{"formula": "indium gallium aluminum arsenide (InGa₃Al₂As₆)", "sg": "Pm", "xc": "PBE+D3", "remark": "doubtful: it includes the strain energy of another functional's geometry", "In₂AlAs₃–Ga₂AlAs₃ mixing energy (Pm endmembers as reference) [meV per atom]": 9.291}